With rev-vdW-DF2, we obtain for the reaction IrO(Cp)* → IrO* + (Cp)* on Ir(100) a Ir-C distance in the transition state (breaking bond) of 2.28 Å, a magnitude of the transition state's imaginary frequency (rigid slab) of 136 cm-1, a net Bader charge on the adsorbate in the transition state of -0.20 e and a zero-point correction to the forward barrier of -0.02 eV.